crystal & symmetry & system & theory & remark & result \\
\hline
clean Ru(0001) surface & - & surface Ru atom (bonded to H and 9 Ru; level with the adsorbate-free surface's top heavy atom; one of 2 alike) beside the adsorbed product of the step Et* → CH2=CH2* + H* (earlier: Et is adsorbed alone), θ = 0.99 nm⁻² & r²SCAN ΔSCF on r²SCAN+rVV10 geometries & the product may have lower forms & Ru 3d5/2 XPS peak position on a Fermi-referenced binding-energy scale calibrated with one measured line 279.65 eV; Ru 3d5/2 relative binding energy (substrate line set to zero) -0.34 eV; initial-state part of BE(Ru 3d5/2) − BE(substrate Ru 3d5/2) -0.27 eV; core-hole screening contribution to the Ru 3d5/2 BE shift relative to the substrate signal -0.07 eV \\
ligand redistribution SiH$_3$N(CH$_3$)$_2$(g) + BCl$_3$(g) → SiH$_2$ClN(CH$_3$)$_2$(g) + BHCl$_2$(g) & - & - & ωB97M-V//ωB97X-D3(BJ) & - & ratio of the Eckart tunneling-corrected to the uncorrected rate constant for the highest TS at 100 °C 1; ratio of the Eckart tunneling-corrected to the uncorrected rate constant for the highest TS at 200 °C 1; ratio of the Eckart tunneling-corrected to the uncorrected rate constant for the highest TS at 300 °C 1; ratio of the Eckart tunneling-corrected to the uncorrected rate constant for the highest TS at 400 °C 1 \\
MoO$_2$F$_2$···SiF$_2$ reactant complex on the gas-phase insertion pathway to MoO$_2$(SiF$_3$)F & - & singlet state & PBE0-D3(BJ)//ωB97X-D3(BJ) & not checked against measurements & ΔH_298 with respect to the isolated reactants -33.0 kJ mol⁻¹ \\
3C-SiC & F-43m & Pd on C's site, charge +2, no free-carrier scattering, 1e20 defects/cm³ & r²SCAN + T-matrix and Boltzmann transport & this method missed its lab check on dopants that give free carriers; the defect's scattering is probably a little low & mean phonon-defect scattering rate at 2 THz (force-constant perturbation only) 0.21 ns⁻¹; mean phonon-defect scattering rate at 3 THz (force-constant perturbation only) 1.6 ns⁻¹; mean phonon-defect scattering rate at 4 THz (force-constant perturbation only) 27 ns⁻¹; mean phonon-defect scattering rate at 6 THz (force-constant perturbation only) 43 ns⁻¹; mean phonon-defect scattering rate at 8 THz (force-constant perturbation only) 90 ns⁻¹; mean phonon-defect scattering rate at 12 THz (force-constant perturbation only) 98 ns⁻¹ \\
GaAs & F-43m & ordered alloy with Be on 1 of 8 Ga sites, neutral Ga7BeAs8 cell of symmetry F-43m, in shear on (111) along [11-2], other stresses relaxed & RPBE & not checked against measurements; earlier instabilities weren't tested & theoretical shear strength at the first true-stress peak 5.51 GPa; engineering shear strain γ at the ideal shear strength 35 %; ideal shear strength change (τ$_{alloy}$ − τ$_{host}$)/τ$_{host}$ 3.9 % \\
structurally rearranged OH-functionalized amorphous InGaZnO$_4$ that has adsorbed 6.9 HF molecules per square nanometer & - & removal of one surface atom as H2O(g), lateral cell area of 1.16 nm² & rev-vdW-DF2//r²SCAN+rVV10 & not checked against measurements; a rebuilt layer, which a real surface needn't reach; an upper bound; one patch of a glass that a learned potential made & energy of removal at the most favourable site found, using surface ligands where any are needed 0.94 eV \\
diamond (carbon) & - & substitutional mercury (Hg$_{C}$), charge-state-specific ground-state geometry & r²SCAN & - & Ω$_{rel}$ for q = -1 with E$_F$ at the valence-band maximum 17.6 Å³; V$_{rel}$ (q = -1, E$_F$ = CBM) 16.8 Å³; dE_f/dε_∥ ((001) biaxial strain, tension positive, charge state -1, E$_F$ = E$_{VBM}$) -884 meV/%; strain derivative of the defect formation energy for uniaxial stress along [110] (tensile strain positive), charge state -1, E$_F$ at the VBM, minimum over defect orientations -482 meV/%; max ∂E$_{form}$/∂ε for [110] uniaxial stress, tension positive, maximum taken over orientations, charge state q = -1, ε$_F$ = VBM -390 meV/% \\
ring opening of adsorbed cyclo[C(O)CCCHCHCHCHCH] to CCCHCHCHCHCHCO* on Cu(111) & - & - & rev-vdW-DF2 & this method missed its lab check; a lower path, on which other bonds change too, may exist & activation energy (E$_a$) relative to the adsorbed reactant state 1.56 eV \\
transition state of the gas-phase reaction Ru(C2H5)Cp(CO)2 + SiH3OH → Ru(OSiH3)Cp(CO)2 + C2H6 & - & singlet path; second reactant: a molecular model of a lone silanol, in its smallest model; surface modeled: silica & ωB97X-D3(BJ) & - & length of the breaking Ru–C bond 2.39 Å; Mayer bond order of the breaking Ru–C bond 0.55; length of the breaking H–O bond 1.14 Å; Mayer bond order of the breaking H–O bond 0.49; length of the developing ruthenium–oxygen bond 2.17 Å; Mayer bond order of the incipient Ru···O bond 0.37 \\
amorphous HfO2 with 6.7 OH per nm² & - & reaction O-H* + HfI4 → O-HfI3* + HI at a full inhibitor layer of (dimethylamino)trimethylsilane (bound by SiMe3(NMe2) + H* → SiC3H9* + C2H7N; 2.5 per nm²), 1.19 nm² cell, gas at 10 Pa & transition-state theory on r²SCAN+rVV10 & not checked against measurements; one patch of a glass that a learned potential made; with estimated vibrations & log10 of net reaction events per site per second at 150 °C, disregarding competing reactions -7.5; log10 of net reaction events per site per second at 250 °C, disregarding competing reactions -6.5; log10 of net reaction events per site per second at 350 °C, disregarding competing reactions -5.8 \\
Al at the Ru(0001)/TiN(111) coincidence interface with Ti-terminated TiN & - & area per solute 1.01 nm², supercell with 16:13 surface cells, rotation angle 13.9°, in-plane strains in TiN of 0.3% and 0.3% & PBEsol & the same calculation in r2SCAN missed its lab check; an idealized interface, with no sites tried inside the TiN; the conductor would break within itself first & Rice-Wang ΔW$_{sep}$ per solute, solute retained on the cleaved TiN surface (< 0 embrittling) 0.89 eV \\
one Sb atom on defect-free freestanding single-layer 1T-ZrS$_2$ & - & - & RPBE on r²SCAN+rVV10 geometries & the same calculation in r2SCAN+rVV10 missed its lab check; may not be converged & E$_b$ at the lowest-energy site, relative to the free atom (positive = bound) 0.23 eV; penetration transition-state energy vs. free atom 2.31 eV \\
amorphous In-Zn-O with In:Zn = 1:2 & - & Zn atom (neighbours O at 1.97, 1.97, 1.99 and 2.01 Å; nearest metal Zn at 2.75 Å; 2.27 Å from the defect) at interstitial H (charge 0; as H on metal; nearest metals Zn at 1.7 Å, In at 2.0 Å, Zn at 2.3 Å, In at 2.8 Å and In at 2.9 Å) & LAK on r²SCAN geometries & a learned potential made the glass; the structure isn't a minimum in HSE06; this form is never the stable one in HSE06 & l = 0 component of the spin population in the atom's PAW augmentation sphere -0.003 electrons; p component of the local spin magnetization in the PAW sphere -0.003 electrons; on-site d spin population (PAW sphere) 0.006 electrons \\
6-cation-layer free-standing (100) slab of NaCl-type AlN (Fm-3m) & - & no adsorbates & PBEsol on r²SCAN+rVV10 geometries & not checked against measurements & surface energy σ (mean of both faces) 1.51 J/m²; energy above the bulk wurtzite phase (P63mc) 462.8 meV per cation; energy of the crystal that it was cut from relative to the bulk wurtzite (P63mc) phase 207.2 meV per cation; unsigned vacuum potential jump ΔV$_{vac}$ between opposite faces 0.01 eV \\
SiCl$_4$ adsorbed on the amorphous SiO$_2$ surface carrying 4.1 OH per square nanometre & - & molecularly adsorbed at 0.69 per nm² & ωB97M-V//r²SCAN+rVV10 & the same calculation in r2SCAN+rVV10 missed its lab check; one small patch, and a learned potential made the glass; the surface is metastable, as it has a lower form & adsorption energy (negative if bound) -0.65 eV \\
β-Si3N4(0001) with 6.0 NH2 and 6.0 NH per nm² & - & band of the N-H stretch of weakly hydrogen-bonded NH bonded to two Si (one mode per cell) at the reacting site before the step N-H* + Hf(NMe2)4 → N-Hf(NMe2)3* + HNMe2, 1.5 nm² cell & PBEsol & not checked against measurements; rough, from few k-points & infrared band strength per cell, summed over the two in-plane axes 440 km/mol \\
gas-phase reaction Ti(C5Me5)(OMe)3 + H2 → TiH(OMe)3 + C5Me5H & - & - & transition-state theory on CCSD(T)//PBE0-D3(BJ) & not checked against measurements & log10 of the pseudo-first-order rate coefficient (s⁻¹) at 200 °C under 100 Pa of the co-reactant -21.6; log10 of the pseudo-first-order rate coefficient (s⁻¹) at 300 °C under 100 Pa of the co-reactant -17.3; log10 of the pseudo-first-order rate coefficient (s⁻¹) at 400 °C under 100 Pa of the co-reactant -14.3 \\
surface reaction AlF$_2$I_ads → AlFI_ads + F_ads on NiAl(110), Al/Ni termination & - & - & optB88-vdW//rev-vdW-DF2 & the same calculation in rev-vdW-DF2 missed its lab check; the top lies below the separated reactants or products & transition-state energy relative to the gas-phase reactant -1.37 eV \\
interstitial H in amorphous In-Ga oxide (In:Ga = 1:5) & - & mean over sites & r²SCAN & a learned potential made the glass; probably too shallow; leaves out levels buried in the valence band, so may be too shallow & occupied H single-particle level referenced to the conduction band edge, charge -1 -1.74 eV \\
bare Si(100), with buckled dimers (p(2×2)) versus amorphous Si2N2O with 1.7 NH2, 3.4 OH and 3.4 NH per nm² & - & initial uptake of (tert-butyl)phosphine with no inhibitor, P$_{prec}$ = 10 Pa & transition-state theory on HSE06-D3(BJ)//r²SCAN+rVV10 (no better than guessing on published processes) & r2SCAN+rVV10 missed its lab check on sticking probabilities; first steps on ideal surfaces, not a film's selectivity; one patch of a glass that a learned potential made; the slab has a lower form; this approach missed its lab check on selectivity; uptake on bare Si may be too low & log10 of the uptake-rate selectivity for bare Si over Si$_2$N$_2$O at 400 °C 14.0 \\
gas-phase reaction TaCl4(OiPr) → TaCl4(OH) + propene & - & - & r²SCAN-D4//PBE0-D3(BJ) & not checked against measurements & reaction enthalpy ΔH$_r$ at T = 298 K 92.1 kJ mol⁻¹ \\
the reaction SiF2I2* → SiFI2* + F* on Si-terminated CoSi2(111) & - & - & RPBE//rev-vdW-DF2 & the path may rise further; only an estimate, as no saddle converged; the reactant is unbound in this method, so this means little & activation energy (E$_a$) relative to the adsorbed reactant state 1.28 eV \\
RuAl(110) surface carrying 12.0 adsorbed nitrogen atoms per nm², with no adsorbates beforehand & - & removal of one surface atom as Ru(g), lateral cell area of 1.00 nm² & r²SCAN+rVV10 & not checked against measurements; a rebuilt layer, which a real surface needn't reach; an upper bound; r2SCAN+rVV10's magnetism here may be an artefact & energy of removal at the most favourable site found, using surface ligands where any are needed 7.43 eV \\
Si(111) with every top Si atom bearing a single H & - & etch step (*Si)SiCl3 + Cl2(g) → *SiCl + SiCl4(g) (Cl2 breaking the last Si-Si back bond), lateral cell area of 1.15 nm² & HSE06-D3(BJ)//r²SCAN+rVV10 & r2SCAN+rVV10 missed its lab check on barriers; a lower path may exist & activation energy from the adsorbed state 1.36 eV; energy of the TS referenced to the separated reactants 1.07 eV; reverse activation energy from the adsorbed products 4.32 eV; effective barrier including desorption, defined as the largest rise from any state to a later state 1.36 eV \\